Simulation summary

| compound | case | functional | remark | nuclear quadrupole interaction constant C_Q(¹¹⁵In) [MHz] |
|---|---|---|---|---|
| InGaZnO₄ quenched into the amorphous state at 270 K ps⁻¹ | In atom (bonded to 5 O at 2.07 to 2.34 Å), defect-free quenched configuration #8 | LAK on r²SCAN geometries | such values missed their lab check, which had only other elements; a learned potential made the glass | 209 |